First-principles data

α-Ta5Si3 in I4/mcm by r²SCAN => αV/3 at 300 K 5.8 ×10⁻⁶ K⁻¹, average linear thermal expansion coefficient between 300 and 1000 K 6.3 ×10⁻⁶ K⁻¹, full-QHA average linear expansion coefficient α at 300 K 5.9 ×10⁻⁶ K⁻¹, mode-averaged Grüneisen parameter ⟨γ⟩ at T = 300 K 1.68, thermal pressure slope αV·KT at 300 K 3.9 MPa/K, ΔVZP/V_static 0.30 % of volume [experiment: linear thermal expansion coefficient 5.5 10⁻⁶/K (T2, along a, 293 to 1273 K)]
Sr2P7Br in P213 by r²SCAN => highest lattice vibrational frequency 468 cm-1, zone-center wavenumber νLO of the highest longitudinal mode 468 cm-1, mean phonon frequency 225 cm-1, Debye temperature θD from the average phonon frequency 433 K, largest phonon band gap 83 cm-1, zero-point vibrational energy 41.9 meV atom⁻¹